Computed values

Formula, Symmetry, System, Functional, Remark, Result
O vacancy with added N near the Al2O3/Ga-terminated GaAs(001) interface, -, "0.1 Å into the amorphous Al2O3 from interface 1, the upper cation-terminated (001) face of GaAs against Al2O3", HISS, one site in one model; the same calculation in HSE06 missed its lab check, defect transition level (0/-1) above E_V of GaAs 0.16 eV
elementary step CH3OH* → CH3O* + H* on EtCp-covered Mo(110) (2.3 EtCp nm⁻²), -, lateral cell area: 1.75 nm², optB88-vdW//rev-vdW-DF2, the same calculation in rev-vdW-DF2 missed its lab check on clean surfaces' barriers, "E_TS − E_IS, with the adsorbed reactant as initial state 0.43 eV; reverse activation energy relative to the separately adsorbed products 1.90 eV; TS energy vs. gas-phase reactant -0.13 eV"
pristine copper (111) substrate, -, "N atom (bonded to 2 C and Zr; N-C 1.45 to 1.46 Å, N-Zr 2.08 Å) of intact adsorbed Zr(NEtMe)4, at a coverage of 0.67/nm²", RPBE ΔSCF on r2SCAN+rVV10 geometries, "its lab check passed, but had no case like this; the hole is probably overscreened in this small cell; a charge-transfer final state, so the main line may lie higher", N 1s core-level binding energy relative to E_F (calibrated against one experimental peak) 397.87 eV
α-cristobalite SiO2(101) with 4.9 single silanols per nm², -, "band of the O-H stretch of weakly hydrogen-bonded OH bonded to Si (the higher in wavenumber of 2 such; 2 modes per cell) at the reacting site before the step Zr-O-H* + HfCl4 → Zr-O-HfCl3* + HCl (earlier: ZrCl4 binds at O-H and loses Cl as HCl, then H2O replaces the grafted group's Cl with OH, releasing HCl (three times)), 1.6 nm² cell", PBEsol, such values missed their lab check in r2SCAN+rVV10, intensity-weighted average harmonic wavenumber 3604 cm⁻¹
2H-phase MoS2 (P63/mmc) with 2.08% Se-for-S substitution (dopant concentration 7.7×10²⁰ cm⁻³), -, "layered bulk crystal, periodically repeated neutral dopants, lattice parameters fixed at the undoped r2SCAN+rVV10 values", r2SCAN+rVV10, not checked against measurements, mean normal strain (ε_xx + ε_yy + ε_zz)/3 on freeing the cell 0.113 %; Δc/c upon cell relaxation 0.182 %; lattice strain perpendicular to the c axis upon cell relaxation 0.079 %; doping-induced linear strain coefficient β (ε = βN) 1.48 Å³; theoretical change in E_g due only to the lattice strain from the dopants 0.008 eV
hydroxylated monoclinic HfO2(001) surface (7.6 bridging OH/nm²), -, "C atom (in C2H6HfN; bonded to 3 H and N; one of 2 alike) of the adsorbed product of the step O-H* + (O)2Hf(NMe2)2* → (O)3Hf(NMe2)* + HNMe2 (earlier: Hf(NMe2)4 binds at O-H and loses NMe2 as HNMe2, then the grafted group loses NMe2 as HNMe2 to another O-H), at a coverage of 0.95/nm²", r2SCAN+rVV10, the product may have lower forms, minimum bond distance r_min(C–H) 1.09 angstrom; maximum C–H bond length 1.10 angstrom; carbon–nitrogen bond length 1.45 angstrom; height z (z = 0 at the top heavy atom of the adsorbate-free surface) 3.9 angstrom
interstitial O in amorphous In-Ga-Zn oxide (In:Ga:Zn = 2:1:2), -, mean over sites, HSE06 (relaxed in HSE06) + transition-state theory with r2SCAN prefactors, a learned potential made the glass; not checked against measurements; it may sooner change its charge at some sites; a lower hop is often missed, "log10 Γ for the lowest-barrier hop of the extra oxide ion, Γ in s⁻¹, q = -2, 100 °C 4.7; log10 Γ for the lowest-barrier hop of the extra oxide ion, Γ in s⁻¹, q = -2, 250 °C 7.0; log10 Γ for the lowest-barrier hop of the extra oxide ion, Γ in s⁻¹, q = -2, 400 °C 8.3"
amorphous oxide with a metal composition of In:Ga:Zn = 3:2:1, -, "O atom (of a hydroxyl; neighbours Ga at 2.02 Å (which has 5 O), In at 2.16 Å (5 O), In at 2.27 Å (6 O); H at 0.996 Å; 1.0 Å from the defect) at an O vacancy holding two H (charge +2; as one H on metal and a hydroxyl; the missing O was bonded to 2 In, 1 Ga and 1 Zn; nearest metals Zn at 1.8 Å, Ga at 1.9 Å, In at 2.8 Å, In at 2.8 Å and In at 3.2 Å)", r2SCAN, "not checked against measurements; a learned potential made the glass; without the cell's charged background, about 0.2 eV higher per unit of positive charge; with the core hole its sign may differ", initial-state ΔBE(O 1s) vs. the O mean in the defect-free film 1.28 eV; defect-induced initial-state shift in the O 1s binding energy of the same atom 1.37 eV
amorphous Ga-Zn-O with Ga:Zn = 1:1, -, "O atom (bonded to 1 Ga and 3 Zn at 1.86 to 2.11 Å), undefected host, quenched structure no. 6", HSE06 on r2SCAN geometries, such values missed their lab check; a learned potential made the glass, C_Q(¹⁷O) -2.99 MHz
Al(CH3)3 on Rh(111) in the presence of preadsorbed acac (1.3 ligands/nm²), -, "1.57 nm² cell, acac: acetylacetonate", r2SCAN+rVV10//rev-vdW-DF2, the same calculation in rev-vdW-DF2 missed its lab check on clean surfaces; the slab's lower magnetic state isn't used, adsorbate binding energy (negative = attractive) -2.58 eV
B diffusion along the Σ5 (001) twist grain boundary in bcc W, -, -, r2SCAN, this method missed its lab check, "Q along [310] (formation + migration) 2.27 eV; Q along [-130] (formation + migration) 2.27 eV; change in diffusion activation energy from bulk to boundary (direction of lowest activation energy) 0.57 eV; lowest grain-boundary diffusion activation energy relative to bulk, including the segregation energy -3.94 eV"
amorphous In-Ga-O with In:Ga = 2:1, -, "In atom (bonded to 5 O and 1 H; to 6 O without the defect; 2.19 Å from the defect) at interstitial H (charge -1; as H on metal; nearest metals Ga at 1.7 Å, In at 2.2 Å, In at 2.8 Å, Ga at 2.9 Å and Ga at 3.1 Å)", HSE06 on r2SCAN geometries, "such values missed their lab check, which had only other elements; a learned potential made the glass; the structure isn't a minimum in HSE06; usually not the lowest form at this charge", ¹¹⁵In quadrupolar coupling constant C_Q -336 MHz
amorphous oxide with a metal composition of In:Ga:Zn = 1:3:6, -, "Zn atom (bonded to 4 O; 3.15 Å from the defect) at an O vacancy (charge 0; the missing O was bonded to 4 Zn; nearest metals Zn at 1.6 Å, Zn at 1.8 Å, Zn at 1.8 Å, Zn at 2.9 Å and Zn at 3.1 Å)", r2SCAN, such values missed their lab check; a learned potential made the glass, ⁶⁷Zn quadrupole coupling C_Q (eQV_zz/h) 18.3 MHz; EFG tensor asymmetry 0.23
the reaction SiH2I2* → SiH2I* + I* on Si-terminated PtSi(011) (axes b < a < c) precovered with 5.1 F per nm², -, 1.58 nm² cell, optB88-vdW//rev-vdW-DF2, not checked against measurements; it may split as it lands, reaction energy at infinite separation of the adsorbed species 0.05 eV
wurtzite BeO, "P63mc, hexagonal", "F_O–V_Be pair, ground-state structure at each charge state q", HSE06, not checked against measurements, "change in charged-state formation energy at E_F = VBM, q = -1, hydrostatic ΔV/V = -1.5% 74 meV; change in charged-state formation energy at E_F = VBM, q = -1, hydrostatic ΔV/V = +1.5% -81 meV; strain-induced shift in formation energy under -2% in-plane biaxial strain on (001), q = -1, E_F = E_VBM 121 meV; strain-induced shift in formation energy under +2% in-plane biaxial strain on (001), q = -1, E_F = E_VBM -308 meV; ΔE_form (-1% strain, uniaxial stress ∥ [100], q = -1, E_F at VBM, most stable orientation) 30 meV; ΔE_form (+1% strain, uniaxial stress ∥ [100], q = -1, E_F at VBM, most stable orientation) -61 meV"
4H-SiC, P63mc, "Ga on Si's site next to interstitial H, on the quasi-cubic site of Si, net spin 1 μB at charge -1 and 0 μB at charge -2", r2SCAN, one charge is never the lowest (negative U); the pair isn't bound at some charges; such energies were too low in their lab check, "vertical emission energy for radiative capture of an electron by the defect in charge state -1 0.69 eV; vertical optical ionization energy, electron to the conduction band, initial charge state -2 1.94 eV; vertical transition energy for radiative hole capture, initial charge state -2 0.66 eV; vertical photoionisation energy for hole release from charge state -1 1.92 eV"